{"compound": "TiCrCl6", "space_group": "R3, no. 146", "method": "LDA", "maximum site-projected spin moment [μ_B]": 2.859}